Q: What does r²SCAN give for a pair made of Al replacing Sc and Mg replacing Sc in cubic Sc$_2$O$_3$ (Ia$\bar{3}$)?
A: The charge-state transition level (0/1-) referenced to the VBM is 0.33 eV.

Task: estimate the r²SCAN result for a (110) slab of tetragonal ScNb$_4$C$_4$ (I4/m) (half a layer of Sc termination above NbC).
Answer: surface energy γ 2.45 J m-2

Task: estimate the r²SCAN result for a (021) slab of monoclinic LuBiO$_4$ (C2/c) (half a layer of O termination above half a layer of O and O).
Answer: position of filled surface states above the valence band edge 0.43 eV and mean tensile surface stress (τ$_{11}$ + τ$_{22}$)/2 1.6 N/m

Task: estimate the HSE result for a pair made of F replacing O and an O-site vacancy in anatase TiO$_2$ (I4$_1$/amd).
Answer: magnetic moment (q = +3) 0 Bohr magnetons

Q: What does r²SCAN give for a (110) slab of β-Er$_2$Si$_2$O$_7$ (2 O termination above Er)?
A: The surface energy γ is 1.21 J m-2.

Q: What does r²SCAN give for a (11$\bar{2}$0) slab of rhombohedral LaCr$_6$S$_8$ (R$\bar{3}$) (S termination above CrS)?
A: The workfunction is 5.06 eV.

Task: estimate the HSE result for trigonal GeI$_2$ (P$\bar{3}$m1).
Answer: calculated bandgap in the monolayer limit 2.80 eV

Task: estimate the r²SCAN result for the (010) surface of La2Ru2Ga3 (P-1) (ending in La over Ga).
Answer: mean tensile surface stress (τ$_{11}$ + τ$_{22}$)/2 1.7 N/m